Calculated properties

When the reaction CCHCCHC* → CHCCHC* + C* on Ru(10-11) is calculated with RPBE//rev-vdW-DF2, the activation energy (E_a) relative to the adsorbed reactant state is 0.55 eV.

When PH3* ⟶ PH2* + H* at the Ni-terminated (100) facet of δ-phase Ni2Si (lattice constants b < a < c) is calculated with r2SCAN+rVV10//rev-vdW-DF2 (remark: the same calculation in rev-vdW-DF2 missed its lab check), the activation energy (E_a) relative to the adsorbed reactant state is 0.06 eV and the apparent activation energy relative to the gas-phase reactant is -1.65 eV.